Task: estimate the ωB97X-D3(BJ) result for the gas-phase insertion pathway from TiI4 + SiHCl to Ti(SiHClI)I3.
Answer: Hirshfeld charge on the Ti in the product 0.17 e and Hirshfeld charge on the Si in the product 0.14 e